amorphous SiO$_2$ surface bearing 4.1 OH per square nanometer, etch step (*O)Si(OH)3 + H2O(g) + H2O(g) → *OH + H2O(g) + Si(OH)4(g) (H2O breaking the last Si-O back bond, with a second H2O as the proton's relay; once the site has reacted with 2 H2O), at the Si that starts bonded to O at 1.61, O at 1.61, O at 1.63 and O at 1.65 Å, whose 1.63 Å bond breaks, 1.45 nm² cell; rev-vdW-DF2//r²SCAN+rVV10 (remark: not checked against measurements; one patch of a glass that a learned potential made; one site of one small amorphous model; the surface is metastable, as it has a lower form); E(slab with both reactants co-adsorbed) − E(slab) − ΣE(isolated molecules) -1.33 eV; reaction energy ΔE$_r$ (free reactants → free products) 0.64 eV; energy change on forming the adsorbed products from the separated reactants -0.86 eV; energy cost of releasing both volatile products from the surface into the gas phase 1.50 eV